Simulation summary

Compound, Symmetry, Functional, Result
CsBe2VCl8, R-3, r²SCAN+U+rVV10, electron effective mass in the ab plane 7.7 mₑ; m_e*[001] 34 mₑ
monoclinic C₇H₈O₅, No. 15, r²SCAN+rVV10, a-axis electron effective mass 2.6 mₑ; effective mass of electrons along the ab-plane normal 9.2 mₑ
tetragonal Cs₄HfTe₄, No. 121, r²SCAN+rVV10, electron effective mass in the ab plane 1.0 mₑ; m_e*[001] 1.1 mₑ
C30H28N2NiS4, P-1, r²SCAN+rVV10, electron effective mass at 15° from [111] 21 mₑ; electron effective mass at 17° from [011̄] 40 mₑ